isolated slab with 2 metal-atom layers built from bulk P42/nmc HfO2 in the (101) orientation, bare slab, Miller indices for a 3.6 × 3.6 × 5.2 Å cell / r²SCAN+rVV10 (remark: not checked against measurements) / in-plane surface stress τ in the direction of the 7.13 Å cell vector (positive in tension): 6.12 N/m / surface stress in the in-plane direction orthogonal to the 7.13 Å edge of the surface cell (positive values tensile): 5.89 N/m / absolute in-plane shear surface stress parallel to the 7.13 Å cell edge: 0.01 N/m